Zn$_{6}$Cu$_{5}$ [#71], Zn$_{Cu}^{0}$ defect (site 2 of 3), 33 atoms/cell | HSE06 | density of states within about 0.4 eV of the Fermi level 0.226 states/eV per atom
gamma-MoC [#187] | rMS-RPBEl | density of states within about 0.4 eV of the Fermi level 0.224 states/eV per atom
Al$_{5}$Ag$_{4}$ [#12], Pb$_{Ag}$ defect (next to 5 Ag and 7 Al), sublattice concentration 1/12 | LDA | density of states within about 0.4 eV of the Fermi level 0.323 states/eV per atom
CuTe$_{2}$Se$_{2}$ [#2] | SOGGA | density of states within about 0.4 eV of the Fermi level 0.408 states/eV per atom